First-principles data

tetragonal In (101) on cubic CoSi$_{2}$ (111), lattice match 2 by r2SCAN+rVV10 => work of separation per unit area 1.66 J/m^2, minimum atom–atom distance between film and substrate 2.70 Å, work function of In minus that of CoSi$_{2}$ -1.23 eV
orthorhombic ZnBe$_{3}$O$_{4}$ (No. 31) by r²SCAN => formation enthalpy -2.6 eV/atom
Gd on GaP(110) by r2SCAN with HSE06 band edges (remark: this method failed a lab check: a barrier's change between two contacts on one III–V crystal; this method failed a lab check: a barrier's change between two nitrides or other such compounds on Si or Ge; 4f levels left out) => n-type SBH 0.987 eV, p-type SBH 1.25 eV
cubic LaCd (100) on tetragonal Cr$_{5}$B$_{3}$ (001) by r2SCAN+rVV10 => work of separation per unit area 3.78 J/m^2, minimum atom–atom distance between film and substrate 2.87 Å, work function of LaCd minus that of Cr$_{5}$B$_{3}$ -2.45 eV
trigonal MgCl$_{2}$ (0001) on tetragonal PtS (110), lattice match 2 by r2SCAN+rVV10 => work of separation per unit area 0.241 J/m^2, minimum atom–atom distance between film and substrate 3.33 Å, potential step due to the interface dipole -0.189 eV
P42/mnm TiO2(101) on Cmcm InPO4(010) by r2SCAN+rVV10 with HSE06 band edges => ΔE$_{v}$ (TiO$_{2}$ relative to InPO$_{4}$) 1.10 eV, ΔE$_{c}$ (TiO$_{2}$ relative to InPO$_{4}$) -0.0512 eV
hexagonal AlN (11$\bar{2}$0) on orthorhombic YScO$_{3}$ (110) by r2SCAN+rVV10 => work of separation per unit area 2.69 J/m^2, minimum atom–atom distance between film and substrate 1.76 Å, potential step due to the interface dipole 2.02 eV
hexagonal Mg (0001) on hexagonal Cd (0001) by r2SCAN+rVV10 => work of separation per unit area 0.958 J/m^2, minimum atom–atom distance between film and substrate 2.92 Å, work function of Mg minus that of Cd -0.0171 eV
I4/mmm SnF4(001) on Pnma YCuS2(100) by r2SCAN+rVV10 => work of separation per unit area 0.558 J/m^2, minimum atom–atom distance between film and substrate 2.24 Å, potential step due to the interface dipole 1.54 eV
cubic Ir (110) on monoclinic TaAs$_{2}$ (20$\bar{1}$) by r2SCAN+rVV10 => work of separation per unit area 3.71 J/m^2, minimum atom–atom distance between film and substrate 2.35 Å, work function of Ir minus that of TaAs$_{2}$ -0.146 eV
cubic ZnS (100) on tetragonal SrBr$_{2}$ (001) by r2SCAN+rVV10 => work of separation per unit area 0.708 J/m^2, minimum atom–atom distance between film and substrate 2.48 Å, potential step due to the interface dipole 1.45 eV
tetragonal LaOF (101) on rhombohedral InSe (0001) by r2SCAN+rVV10 => work of separation per unit area 0.378 J/m^2, minimum atom–atom distance between film and substrate 3.38 Å, potential step due to the interface dipole 0.147 eV
La on amorphous HfSiO4 by r²SCAN (remark: a learned potential made the glass) => vacuum work function of the separated metal slab 2.68 eV
hexagonal ZnO (10$\bar{1}$0)/orthorhombic MgGeN$_{2}$ (100) interface, lattice match 2 by r2SCAN+rVV10 with HSE06 band edges => ΔE$_{v}$ (ZnO relative to MgGeN$_{2}$) -0.503 eV, ΔE$_{c}$ (ZnO relative to MgGeN$_{2}$) -2.15 eV
film of Ca on AlP (110) by r2SCAN with HSE06 band edges (remark: this method failed a lab check: a barrier's change between two contacts on one III–V crystal; this method failed a lab check: a barrier's change between two nitrides or other such compounds on Si or Ge) => n-type SBH 0.468 eV, p-type SBH 1.79 eV
cubic Zr$_{3}$NbN (No. 221) by r²SCAN => shear elastic modulus 82 GPa, modulus of elasticity in tension 210 GPa